* YMoN₃ (space group P2₁/m): revTPSS calculated E_g (direct) 1.405 eV
* YScIn₂N₄ (space group I4̄m2), (1 0 0) facet, 7.1 Å thick layer: HSE calculated E_g (direct) 1.991 eV